DFT (PBE) gives NiMoAl10 [P312] (-0.5% biaxial strain in the (0001) plane) a volume of 15.2 Å³/atom.

DFT (PBEsol) gives ThPt2Ge2 [P4/nmm] (-1% biaxial strain in the (001) plane) (remark: doubtful) an energy relative to the unstrained cell of 1.716 meV/atom.

DFT (PBEsol) predicts that NaNi2 [Fd-3m] has a spin polarisation near the Fermi level of -20.52 %, a shear modulus (Hill average) of 57.28 GPa, a Young's modulus (Hill average) of 144.0 GPa, an elastic constant C11 of 166.1 GPa, an elastic constant C12 of 65.07 GPa and an elastic constant C44 of 62.27 GPa.

DFT-LDA predicts that AlRu3 [Fm-3m, #225] has a density of 10.29 g/cm³, a mean distance to the nearest neighbour of 2.587 Å, a lattice constant a of 5.974 Å and a mean distance from the Ru site to its 8 nearest neighbours of 2.587 Å.

DFT (PBEsol) predicts that a two-dimensional (2D) nanosheet of Pd2SeTe (remark: doubtful) has a work function of 4.98 eV.

revPBE predicts that GaMo2 [P6_3/mmc, #194] has a density of states within about 0.2 eV of the Fermi level of 0.880 states/eV per atom.

r2SCAN meta-GGA gives CdHgTe2 [P3m1] (-1% uniaxial strain along [11-20]) a lattice constant a of 4.645 Å, a lattice constant c of 7.621 Å, a density of 6.676 g/cm³, a mean distance to the nearest neighbour of 2.837 Å, a shortest distance from Hg to its first shell of neighbours of 2.841 Å and a longest distance from Hg to its first shell of neighbours of 2.851 Å.

LAK predicts that Mg7Sn [P-6m2, #187] (remark: doubtful: it includes the strain energy of another functional's geometry) has a formation energy of 0.00 eV/atom.

DFT-LDA gives O6Pb2RuTi [P4/mmm, #123] (remark: doubtful) a magnetic moment of 0.00 μB/atom.

PBE+D3(BJ) gives InTe [R3m, #160] (+2.4% biaxial strain in the (0001) plane) a strain normal to the (0001) plane of -1.914 %.

DFT (PBEsol) predicts that Ge2PbSi [Pmm2, #25] (-1.6% uniaxial strain along [100]) has a lattice constant a of 4.084 Å, a lattice constant b of 4.199 Å, a lattice constant c of 6.024 Å, a density of 6.117 g/cm³, a mean distance to the nearest neighbour of 2.509 Å and a shortest distance from Si to its first shell of neighbours of 2.448 Å.

SevenNet-l3i5 (machine-learned potential) predicts that GeIr8Si7 [R3, #146] has an elastic constant C44 of 32.98 GPa, a Poisson's ratio (Hill average) of 0.430, a longitudinal speed of sound in a polycrystal of 4.581 km/s, a transverse speed of sound in a polycrystal of 1.600 km/s and an elastic Debye temperature of 226.5 K.